Calculated properties

According to an optimally tuned hybrid (PBE-based, with a spin-orbit correction), orthorhombic RbHgScSe3 in Cmcm, #63 has a calculated energy difference ΔEg between the smallest direct and fundamental band gaps using the optimally tuned (OT) hybrid of 0.00 eV. At the an optimally tuned hybrid (PBE-based, with a spin-orbit correction) level, LuAgSe2 in R-3m shows a calculated energy difference ΔEg between the smallest direct and fundamental band gaps using the optimally tuned (OT) hybrid of 0.64 eV.